Mg2SSe (Pmc21) | PBE | calculated band gap: 2.89 eV
MoSe2 (molybdenum diselenide), 2D form, two monolayers stacked with a 180° twist, selenium above molybdenum | HSE06 | calculated band gap: 1.64 eV
Y2TaNbO8 (P1), SL with (m, n) = (1, 1) | r²SCAN | calculated band gap: 3.20 eV
rutile GeO2 (P42/mnm) | PBE | calculated band gap: 1.62 eV [experiment: optical gap = 5.35 eV (rutile, direct-allowed transition)]